Q: What does LDA give for Al2CS in R3m?
A: The hole effective mass (harmonic mean over directions) is 0.501 mₑ.

Task: estimate the vdW-DF-cx result for rhombohedral indium gallium aluminum oxide (In2GaAlO6) in R3, no. 146 (remark: doubtful).
Answer: hole effective mass (harmonic mean over directions) 1.601 mₑ

Task: estimate the PBEsol result for rhombohedral yttrium hafnium tin oxide (Y4Hf3SnO14) in R-3m, no. 166.
Answer: hole effective mass (harmonic mean over directions) 1.093 mₑ

Task: estimate the PBE result for hexagonal Cs2Zn2Cl3Br3 in P-6m2, no. 187 (remark: doubtful).
Answer: hole effective mass (harmonic mean over directions) 1.052 mₑ

Q: What does PBEsol give for CdBiS2I in C2/m?
A: The hole effective mass (harmonic mean over directions) is 0.847 mₑ.

Task: estimate the r2SCAN result for cubic ordered Na0.75Li0.25H in Pm-3m, no. 221.
Answer: hole effective mass (harmonic mean over directions) 1.070 mₑ, isotropic shear modulus μ (Hill approximation) 24.76 GPa, Young's modulus E in the Hill approximation 56.97 GPa, highest Γ-point phonon frequency of the simulation cell 951.2 1/cm, VRH Poisson's ratio 0.150 and aggregate compressional wave velocity V_P 6.738 km/s

Q: What does r2SCAN give for trigonal Al6As5P in P31m, no. 157?
A: The hole effective mass (harmonic mean over directions) is 0.336 mₑ.

Task: estimate the r2SCAN result for orthorhombic Sn2SiGeO8 in Immm, no. 71.
Answer: hole effective mass (harmonic mean over directions) 1.429 mₑ

Task: estimate the r2SCAN result for SnGe2SiO8 in P2 (remark: doubtful).
Answer: hole effective mass (harmonic mean over directions) 2.061 mₑ

Task: estimate the LDA result for monoclinic yttrium scandium aluminum nitride (Y2ScAl3N6) in C2/m, no. 12.
Answer: hole effective mass (harmonic mean over directions) 0.471 mₑ

Q: What does PBEsol give for trigonal magnesium zinc cadmium telluride (Mg3ZnCd2Te6) in P31m, no. 157?
A: The hole effective mass (harmonic mean over directions) is 0.284 mₑ, the isotropic shear modulus μ (Hill approximation) is 13.18 GPa, the Young's modulus E in the Hill approximation is 35.62 GPa, the highest Γ-point phonon frequency of the simulation cell is 253.6 1/cm, the MgZnTe2–MgCdTe2 mixing energy (P3m1 endmembers as reference) is -3.432 meV/atom and the VRH Poisson's ratio is 0.351.

Q: What does PBE+D3 give for BiSb3Se3Te3 in Pm (remark: doubtful: the gap is so narrow that the bands may be inverted)?
A: The hole effective mass (harmonic mean over directions) is 0.183 mₑ.

Q: What does r2SCAN+rVV10 give for orthorhombic magnesium tin oxide (MgSn3O4) in Pmm2, no. 25?
A: The hole effective mass (harmonic mean over directions) is 0.611 mₑ.

Q: What does r2SCAN give for trigonal cesium rubidium chloride (Cs5RbCl6) in P-3m1, no. 164 (remark: doubtful)?
A: The hole effective mass (harmonic mean over directions) is 6.346 mₑ.

Task: estimate the r2SCAN result for cubic barium strontium zirconium oxide (BaSrZr2O6) in Fm-3m, no. 225 (remark: doubtful).
Answer: hole effective mass (harmonic mean over directions) 1.272 mₑ

Task: estimate the WC result for In3GaSc2N6 in Cm.
Answer: hole effective mass (harmonic mean over directions) 0.438 mₑ

Q: What does LDA give for monoclinic sodium lanthanum zinc phosphide (NaLaZn4P4) in P2/m, no. 10 (remark: doubtful: the gap is so narrow that the bands may be inverted)?
A: The hole effective mass (harmonic mean over directions) is 0.241 mₑ.

Task: estimate the PBE result for a sheet of WMoO6 in Pm (2 layers).
Answer: hole effective mass (harmonic mean over directions) 1.192 mₑ

Q: What does PBE give for Y2AsPO8 in I-4m2?
A: The hole effective mass (harmonic mean over directions) is 3.750 mₑ, the isotropic shear modulus μ (Hill approximation) is 55.02 GPa, the Young's modulus E in the Hill approximation is 144.1 GPa, the highest Γ-point phonon frequency of the simulation cell is 986.1 1/cm, the YAsO4–YPO4 mixing energy (I41/amd endmembers as reference) is 6.32 meV/atom and the VRH Poisson's ratio is 0.310.

Q: What does SCAN give for rhombohedral Sn4S6TeSe in R3m, no. 160?
A: The hole effective mass (harmonic mean over directions) is 0.803 mₑ.

Task: estimate the r2SCAN result for spinel magnesium indium oxide.
Answer: hole effective mass (harmonic mean over directions) 1.427 mₑ, isotropic shear modulus μ (Hill approximation) 65.06 GPa, Young's modulus E in the Hill approximation 170.2 GPa, C11 213.7 GPa, C12 114.8 GPa and C44 78.15 GPa

Q: What does vdW-DF-cx give for an ultrathin sheet of monoclinic Hf3S5Se in Cm, no. 8 (number of layers: 1)?
A: The hole effective mass (harmonic mean over directions) is 0.226 mₑ.

Task: estimate the WC result for monoclinic magnesium zinc cadmium oxide (Mg2ZnCd5O8) in Pm, no. 6 (remark: doubtful: the gap is so narrow that the bands may be inverted).
Answer: hole effective mass (harmonic mean over directions) 0.263 mₑ

Q: What does LDA give for cubic vanadium cobalt silicide (VCoSi) in F-43m, no. 216?
A: The hole effective mass (harmonic mean over directions) is 0.620 mₑ.

Q: What does r2SCAN give for monoclinic Cd6SeSTe4 in Cm, no. 8?
A: The hole effective mass (harmonic mean over directions) is 0.217 mₑ and the Cd3STe2–Cd3SeTe2 mixing energy (Cm endmembers as reference) is 0.084 meV/atom.

Q: What does LDA give for an ultrathin sheet of trigonal Sn3GeS4Se4 in P3m1, no. 156 (number of layers: 2)?
A: The hole effective mass (harmonic mean over directions) is 0.607 mₑ.

Task: estimate the r2SCAN result for MgCd2TeS2 in Cc (remark: doubtful).
Answer: hole effective mass (harmonic mean over directions) 0.771 mₑ

Task: estimate the WC result for Sc3GaBAlN6 in Cm.
Answer: hole effective mass (harmonic mean over directions) 0.685 mₑ

Q: What does PBE give for InAlO3 in R-3c (remark: doubtful)?
A: The hole effective mass (harmonic mean over directions) is 3.049 mₑ.

Task: estimate the r2SCAN result for tetragonal Rb2KAsCl5F in I4mm, no. 107 (remark: doubtful).
Answer: hole effective mass (harmonic mean over directions) 4.026 mₑ

Q: What does PBE give for monoclinic indium gallium aluminum phosphide (InGa2Al2P5) in Cm, no. 8?
A: The hole effective mass (harmonic mean over directions) is 0.267 mₑ.

Q: What does PBE+D3(BJ) give for ZrTiN2Cl2 in Pmm2 (remark: doubtful)?
A: The hole effective mass (harmonic mean over directions) is 0.476 mₑ.